DFT results

Q: What does LAK give for neutral antisite In on the Te sublattice (next to 3 In and 1 Li) in LiInTe2 (space group P3m1, no. 156) (36 atoms per supercell, pure elements as reference) (remark: doubtful: it includes the strain energy of another functional's geometry)?
A: The formation enthalpy is 2.1 eV.